Simulation summary

(101) surface of α-cristobalite SiO2 with 4.9 Q³ silanols/nm², band of the bend of CH bonded to two C (mixed with the motion of the slab's own bonds; the 8th highest in wavenumber of 8 such; one mode per cell) at the reacting site after the step O-H* + SiPh(OMe)3 → O-SiPh(OMe)2* + MeOH, 1.6 nm² cell by DFT-PBEsol (remark: such values missed their lab check in r2SCAN+rVV10; another conformer than in r2SCAN+rVV10; the product may have lower forms; less sure, as it couples to atoms that were held) -> harmonic vibrational wavenumber ν̃ 692 1/cm
one Ni adatom on strained Mo(110) (ε_xx = ε_yy = +3%) by r²SCAN+rVV10 (remark: this method missed its lab check on metal adatoms) -> atomic adsorption energy with respect to the isolated atom (negative means binding) -4.497 eV
amorphous In-Ga-Zn oxide (In:Ga:Zn = 1:3:6), O atom (bonded to 2 Ga and 2 Zn; 3.67 Å from the defect) at interstitial H (charge -1; as a hydroxyl; nearest metals Ga at 2.5 Å, Zn at 2.5 Å, In at 3.0 Å, In at 3.0 Å and Ga at 3.0 Å) by LAK on r²SCAN geometries (remark: such values missed their lab check; a learned potential made the glass; it may ionize in a larger cell; metals trap two of the electrons, and in HSE06 such forms are almost never as stable as charge +1) -> ¹⁷O C_Q 1.90 MHz
Fd-3m diamond doped to a level of 1.4×10²¹/cm³ by replacing 0.781% of its C with Ge, periodic array of neutral dopants, at the undoped r2SCAN lattice, no spin-orbit coupling by TASK on r²SCAN geometries (remark: the same calculation in HSE06 missed its lab check) -> calculated doping-induced band gap change between the host-like band edges -0.124 eV
amorphous InZnO_x (In/Zn = 2/1), Zn atom (bonded to 4 O at 1.91 to 2.07 Å), defect-free, quenched sample 3 by HSE06 on r²SCAN geometries (remark: such values missed their lab check; a learned potential made the glass) -> C_Q (e²qQ/h) of ⁶⁷Zn -14.9 MHz
Ga-vacancy defect near the interface of a pseudomorphically strained Al0.25Ga0.75N epilayer on GaN(0001), 3.5 Å into the Al0.25Ga0.75N from interface 2, the N face, (000-1), of GaN against Al0.25Ga0.75N, at a site bonded to 4 N by HISS (remark: one site in one model; the defect moves or rebonds away from this site; includes a wider rearrangement of the stack; the same calculation in HSE06 missed its lab check) -> U_eff = E(q+1) + E(q−1) − 2E(q) at q = +3 0.84 eV
reaction Cu(CH3)* + H* → Cu* + CH4* on Al/Cu-terminated η2-CuAl(001) (axes b < c < a) by optB88-vdW//rev-vdW-DF2 (remark: this method puts whole depositions too far uphill) -> reaction energy relative to isolated adsorbed species, without coadsorbate interactions 0.19 eV
the gas-phase dissociative ionization e⁻ + SbMe2(NEt2) → SbMe(NEt2) + CH3⁺ + 2 e⁻ by PBE0-D3(BJ)//ωB97X-D3(BJ) (remark: not checked against measurements) -> thermodynamic threshold energy at 0 K 12.35 eV
a shorted capacitor of polar (Pca21) HfO2 (001) between Ti-ended TiN(111) electrodes, 8 cation planes thick, rock-salt TiN strained to fit the film, abrupt single-domain model, polarization counted from cubic fluorite, with 1 O added for each outermost cation at its top interface, polarized away from the top interface by LDA on r²SCAN+rVV10 geometries (remark: the same calculation in HSE06 missed its lab check) -> E_C − E_F at the interface that the polarisation points away from 1.29 eV, electron Schottky barrier height with polarization pointing toward the interface 1.07 eV, Φ_p (P pointing away from the interface) 3.00 eV, depth of the valence-band maximum below the electrode Fermi level (P toward the interface) 3.22 eV
4H-SiC, P substituting for C neighboring Ti substituting for Si, on the quasi-cubic site of C and the quasi-cubic site of Si, net spin 0 μB at charge +1 and 1 μB at charge 0 by r²SCAN + one-dimensional multiphonon theory with HSE06 coupling (remark: from an extrapolated curve; depends on where the coupling is taken; such values missed their lab check badly, and real capture can be far faster) -> electron-capture cross section of the +1 charge state at 300 K, direct multiphonon process 2.8e-14 cm²
rhodium silicide (RhSi) [Pnma], freestanding nanowire (growth direction [100], diameter 0.94 nm), 28 atoms per repeat, as Rh14Si14 by PBEsol on rescaled r²SCAN geometries (remark: partly reconstructed from the ideal cut) -> N(E_F) 0.429 states/(eV atom)
MgO(100) slab, bare before O was replaced by 2 F at 5.7 per nm², recoil ejection of MgF from the surface, kick along the outward normal to the group MgF as a whole with ligands that it shared with its neighbours, which has 1 Mg-O, 3 Mg-F and 2 F-Mg bonds to the surface and whose Mg lies 0.16 Å below the highest atom, 1.41 nm² cell at 0 K by DFT (r2SCAN) -> d(Mg–O) for the bond to the surface before the kick 1.97 Å, mean magnesium-fluorine bond length to the surface before the kick 1.95 Å, mean fluorine-magnesium bond length to the surface before the kick 2.08 Å, length of the group's internal Mg-F bond before the kick 1.94 Å, Σq_Bader of the group before the kick 0.82 e, pre-kick Bader charge of the kicked Mg 1.69 e